With MACE-MPA-0+D3(BJ) (machine-learned potential), we obtain for HgZnSe2 (P3m1, #156) (under +4.5% shear between [11-20] and [1-100]) (remark: without LO-TO splitting) a top zone-centre optical mode of 202 cm^-1.

With WC, we obtain for W3MoO12 (Pmm2, #25) (under biaxial strain of -0.8% in the (001) plane) a theoretical band gap of 0.18 eV.

With optB88-vdW, we obtain for ScGaO3 (Cm, #8) (using the ScAlO3 cell parameters) a theoretical minimum direct band gap of 3.154 eV.

With PBEsol, we obtain for Co2NiCu2 (R3m) an average DOS within approximately ±0.2 eV of the Fermi level of 0.763 states/eV per atom, a spin polarisation in the vicinity of the Fermi level of -54.46 % and a largest single-site spin moment (m_max) of 1.606 μB.